Within r²SCAN, Y3PdGa3 (C2/m, no. 12) is found to have a partial DOS of Y 4d states at E_F per eV and Y atom of 0.66, a partial DOS of Pd 4d states at E_F per eV and Pd atom of 0.19, a partial DOS of Ga 4s states at E_F per eV and Ga atom of 0.015 and a partial DOS of Ga 4p states at E_F per eV and Ga atom of 0.34. Li2LaBiSe4 (P2/m) was studied in r2SCAN+rVV10, where its ΔE_f equals -1.39 eV atom⁻¹. Within HSE06, KCoBr2F (P21/m, no. 11) is found to have a maximum absolute local magnetic moment on Co (atomic-sphere integration) of 2.51 μB. SrPdZnGe2 (I-4m2) was studied in r²SCAN (remark: metallic, and in good metals electrons carry most of the heat), where its electronic contribution to the thermal conductivity at 300 K (Wiedemann–Franz law) equals 37 W/mK, its ratio of bulk to shear moduli (K/G) equals 2.07, its speed of sound (longitudinal) equals 4.36 km/s, its transverse sound velocity equals 2.37 km/s, its v_m equals 2.64 km/s, its θ_Debye equals 291 K and its minimum phonon thermal conductivity equals 0.69 W/mK. Ba2CaZn3 (Cmmm, no. 65) was studied in r²SCAN, where its cell volume per atom equals 30.5 Å3/atom. TlMn2InBr8 (C2/m) was studied in r2SCAN+U+rVV10, where its electron effective mass equals 2.30 m0. ZrIrZn (Cmcm, no. 63) was studied in r²SCAN, where its cell volume per atom equals 17.0 Å3/atom. Y2RuAg2 (I4/mmm, no. 139) was studied in r²SCAN, where its CIE L* equals 76, its a* equals 2, its b* (CIELAB color) equals 9 and its CIE 1976 a,b chroma equals 9.